Simulation summary

We ran TASK on r2SCAN geometries on GaP:Se (F-43m, [Se] = 1.5×10²¹ cm⁻³, 6.25% of the P sublattice) (neutral dopants in a periodic supercell, undoped r2SCAN lattice parameters, without SOC) (remark: the same calculation in HSE06 missed its lab check) and found that its theoretical doped-minus-undoped band gap difference using the host-like band edges is -0.032 eV.
When the 4H polytype of SiC (P6₃mc) in which lead occupies 1.56% of the carbon sites (7.6×10²⁰ dopants per cm³) (ordered array of neutral impurities on hexagonal (h) sites, 4 nearest-neighbor Si, pure host's r2SCAN lattice, local symmetry 3m, spin-orbit coupling neglected) is calculated with HSE06 on r2SCAN geometries (remark: this method missed its lab check; another form is close in energy, and other methods may prefer it; other states lie between the host-like edges), the theoretical doped-minus-undoped band gap difference using the host-like band edges is 0.108 eV.
We ran r²SCAN on Pb-doped Si3Ge (P-4m2, 1.5×10²¹ cm⁻³, 12.5% of Ge sites substituted) (ordered alloy phase, periodic dopants in the neutral charge state, undoped r2SCAN lattice vectors, spin-orbit effects omitted) (remark: the same calculation in HSE06 missed its lab check) and found that its theoretical doped-minus-undoped band gap difference using the host-like band edges is -0.205 eV.
We ran TASK on r2SCAN geometries on crystalline InGaZnO4 (R3m) at a substitutional Sc doping level of 1.4×10²¹/cm³ (In-site fraction 11.1%) (Ga and Zn on separate crystal planes, periodically arranged neutral dopants, cell fixed to the undoped r2SCAN one, spin-orbit interaction omitted) (remark: the same calculation in HSE06 missed its lab check) and found that its theoretical doped-minus-undoped band gap difference using the host-like band edges is 0.128 eV.